Computed values

LDA gives substitutional Zn on the Al site (Zn_Al) in Sc2InAlN4 [No. 65] (sublattice concentration 1/6) (remark: doubtful: it includes the strain energy of another functional's geometry) a substitutional energy of 3.5 eV.

BEEF-vdW gives substitutional Fe on the Ir site (Fe_Ir) in SrCa2LaIr [No. 10] (sublattice concentration 1/6) (remark: doubtful: it includes the strain energy of another functional's geometry) a substitutional energy of 2.5 eV.

r²SCAN predicts that substitutional Pb on the Al site (Pb_Al) (site 2 of 3) in In2Ga3Al3P8 [No. 6] (sublattice concentration 1/6) has a substitutional energy of 2.6 eV.

N12 predicts that substitutional Pd on the Se site (Pd_Se) (site 3 of 3) in HfSe3 [No. 11] (sublattice concentration 1/24) (remark: doubtful: it includes the strain energy of another functional's geometry) has a substitutional energy of 2.0 eV.

HSE06 gives substitutional Ta on the Nb site (Ta_Nb) in NbSi [No. 198] (sublattice concentration 1/16) a substitutional energy of 0.0 eV.

r²SCAN+D3(BJ) gives substitutional Ti on the Nb site (Ti_Nb) in Cu3Nb2O8 [No. 2] (sublattice concentration 1/4) (remark: not the ground state; doubtful: it includes the strain energy of another functional's geometry) a substitutional energy of 0.5 eV.

SevenNet-l3i5 (machine-learned potential) gives substitutional Mn on the Ni site (Mn_Ni) (site 1 of 3) in Fe4PtNi3 [No. 123] (sublattice concentration 1/12) a substitutional energy of 0.3 eV.

HSE06 gives substitutional Ti on the Y site (Ti_Y) in Y2Rh3PdGa4 [No. 21] (sublattice concentration 1/6) (remark: doubtful: it includes the strain energy of another functional's geometry) a substitutional energy of 2.5 eV.

HSE06 predicts that substitutional Y on the La site (Y_La) in La2Ru2CGe2 [No. 12] (sublattice concentration 1/8) has a substitutional energy of 0.0 eV.

PBEsol predicts that Co substituting for Rh (site 1 of 2) in Ca2Rh4NiB4 [Fmmm] (1 in 12) has a substitutional energy of 0.8 eV.

r²SCAN+SOC gives substitutional C on the P site (C_P) (site 6 of 7) in Ga4Al4P7As [No. 8] (sublattice concentration 1/21) (remark: doubtful: it includes the strain energy of another functional's geometry) a substitutional energy of 2.5 eV.

vdW-DF-C09 predicts that substitutional Si on the Ga site (Si_Ga) in ScInGa2N4 [No. 12] (sublattice concentration 1/8) (remark: doubtful: it includes the strain energy of another functional's geometry) has a substitutional energy of 0.1 eV.

r²SCAN+D3(BJ) gives substitutional Se on the Ge site (Se_Ge) in GeS2 [No. 137] (sublattice concentration 1/8) a substitutional energy of 2.7 eV.

LDA predicts that substitutional Ni on the vanadium site (Ni_V) in Ti2VCN2 [No. 139] (sublattice concentration 1/5) (remark: doubtful: it includes the strain energy of another functional's geometry) has a substitutional energy of 3.6 eV.

r²SCAN predicts that substitutional P on the N site (P_N) in Zr6CN [No. 163] (sublattice concentration 1/4) has a substitutional energy of 1.6 eV.

PBEsol predicts that substitutional Al on the Si site (Al_Si) (site 5 of 6) in Ti3VSi8 [No. 5] (sublattice concentration 1/24) has a substitutional energy of 0.2 eV.

PET-MAD-S 1.6 (machine-learned potential) gives substitutional Al on the Sn site (Al_Sn) (site 1 of 2) in ZrSn3Se8 [No. 10] (sublattice concentration 1/9) (remark: doubtful: it includes the strain energy of another functional's geometry) a substitutional energy of -0.6 eV.

PBEsol gives substitutional Sr on the Na site (Sr_Na) in Na2B2Se7 [No. 2] (sublattice concentration 1/8) a substitutional energy of -1.3 eV.

r²SCAN predicts that substitutional C on the Si site (C_Si) (site 9 of 10) in SnGeSi10 [No. 156] (sublattice concentration 1/40) has a substitutional energy of 2.2 eV.

PET-OMat-S (machine-learned potential) predicts that substitutional P on the S site (P_S) (site 1 of 3) in Cd5Zn3S3Se5 [No. 156] (sublattice concentration 1/9) has a substitutional energy of 1.5 eV.

PET-OMat-S (machine-learned potential) gives substitutional Mo on the Ta site (Mo_Ta) (site 2 of 3) in Ta2NbW3 [No. 12] (sublattice concentration 1/12) a substitutional energy of 0.0 eV.

PBEsol gives substitutional F on the O site (F_O) (site 1 of 2) in NaCoNi2O6 [No. 12] (sublattice concentration 1/30) a substitutional energy of -0.6 eV.

r²SCAN gives substitutional Te on the P site (Te_P) (next to 1 Al and 3 In) in InAl3P2As2 [No. 156] (sublattice concentration 1/18) a substitutional energy of 1.7 eV.

optB86b-vdW gives substitutional In on the vanadium site (In_V) in Cu3Au-type VIr3 (sublattice concentration 1/8) (remark: doubtful: it includes the strain energy of another functional's geometry) a substitutional energy of 1.8 eV.